Simulation summary

1. Si(100) 2×1 with both atoms of every dimer bearing one Cl, etch step (*Si)2(*SiCl)SiCl + Cl2(g) → (*Si)(*SiCl)SiCl2 + *SiCl (Cl2 breaking the Si-Si back bond), surface unit cell of 1.18 nm²: r²SCAN+rVV10 ZPVE correction to the adsorption energy before reaction 0.01 eV, zero-point correction to ΔEr, infinitely separated reactants to product 0.04 eV